DFT results

Crystal & Space group & Theory & Result \\
\hline
AlBaSi$_2$Zn & I-4m2 & r²SCAN & Ba 5p PDOS per atom integrated over occupied states 5.9; mean energy of the filled barium 5p states measured from the Fermi level -14.03 eV; Zn 3d PDOS per atom integrated over occupied states 10; mean energy of the filled zinc 3d states measured from the Fermi level -7.97 eV; Al 3p PDOS per atom integrated over occupied states 2.3; mean energy of the filled aluminum 3p states measured from the Fermi level -4.82 eV \\
Br$_6$CsSnTi & C2 & r2SCAN+U+rVV10 & Sn 5p PDOS per atom integrated over occupied states 1.5; Br 4p PDOS per atom integrated over occupied states 5.5; VBM-referenced center of mass of the occupied Br 4p partial DOS -2.44 eV \\
LaSiZn & I-4m2 & r²SCAN & La 5d PDOS per atom integrated over occupied states 2.4; mean energy of the filled lanthanum 5d states measured from the Fermi level -1.99 eV; La 4f PDOS per atom integrated over occupied states 0.1; mean energy of the filled lanthanum 4f states measured from the Fermi level -1.65 eV; Zn 3d PDOS per atom integrated over occupied states 9.9; mean energy of the filled zinc 3d states measured from the Fermi level -7.42 eV \\
Pd2SbTe2 & C2/m & r²SCAN & Pd 4d PDOS per atom integrated over occupied states 9.3; mean energy of the filled palladium 4d states measured from the Fermi level -3.28 eV; Sb 5s PDOS per atom integrated over occupied states 1.7; mean energy of the filled antimony 5s states measured from the Fermi level -9.59 eV; Sb 5p PDOS per atom integrated over occupied states 3.2; mean energy of the filled antimony 5p states measured from the Fermi level -3.76 eV \\
Mn2Fe2NiIrAl2 & P-4m2 & r²SCAN & Ir 5d PDOS per atom integrated over occupied states 8.2; mean energy of the filled iridium 5d states measured from the Fermi level -3.33 eV; Al 3p PDOS per atom integrated over occupied states 2.6; mean energy of the filled aluminum 3p states measured from the Fermi level -3.73 eV \\
Cl$_9$K$_3$Mn$_2$ & C2/c & r2SCAN+U+rVV10 & K 3p PDOS per atom integrated over occupied states 6.0; VBM-referenced center of mass of the occupied K 3p partial DOS -11.94 eV; Mn 3d PDOS per atom integrated over occupied states 5.1; VBM-referenced center of mass of the occupied Mn 3d partial DOS -3.64 eV; Cl 3p PDOS per atom integrated over occupied states 5.6; VBM-referenced center of mass of the occupied Cl 3p partial DOS -1.99 eV \\
CCo$_2$FeIn & P4/mmm & r²SCAN & Fe 3d PDOS per atom integrated over occupied states 6.7; mean energy of the filled iron 3d states measured from the Fermi level -2.73 eV; Co 3d PDOS per atom integrated over occupied states 7.8; mean energy of the filled cobalt 3d states measured from the Fermi level -2.06 eV; In 5s PDOS per atom integrated over occupied states 1.2; mean energy of the filled indium 5s states measured from the Fermi level -7.04 eV \\
Mg$_2$NSn & R-3m & r²SCAN & Sn 5s PDOS per atom integrated over occupied states 1.7; mean energy of the filled tin 5s states measured from the Fermi level -6.74 eV; Sn 5p PDOS per atom integrated over occupied states 2.9; mean energy of the filled tin 5p states measured from the Fermi level -2.65 eV; N 2p PDOS per atom integrated over occupied states 5.1; mean energy of the filled nitrogen 2p states measured from the Fermi level -2.45 eV \\
Ag$_3$Er$_3$Ga$_8$ & Immm & r²SCAN & Ga 4p PDOS per atom integrated over occupied states 2.3; mean energy of the filled gallium 4p states measured from the Fermi level -3.90 eV \\
Mn5Sb(PO4)6 & P1 & r2SCAN+U & P 3p PDOS per atom integrated over occupied states 1.0; VBM-referenced center of mass of the occupied P 3p partial DOS -6.03 eV; O 2p PDOS per atom integrated over occupied states 5.0; VBM-referenced center of mass of the occupied O 2p partial DOS -3.89 eV \\
ordered HfAsTe$_{0.5}$S$_{0.5}$ & Imm2 & r²SCAN & Hf 5d PDOS per atom integrated over occupied states 3.0; As 4s PDOS per atom integrated over occupied states 1.6; mean energy of the filled arsenic 4s states measured from the Fermi level -10.90 eV; As 4p PDOS per atom integrated over occupied states 3.5; mean energy of the filled arsenic 4p states measured from the Fermi level -3.05 eV; Te 5s PDOS per atom integrated over occupied states 1.7 \\
AuGaY & Imm2 & r²SCAN & Ga 4p PDOS per atom integrated over occupied states 2.6; mean energy of the filled gallium 4p states measured from the Fermi level -2.74 eV \\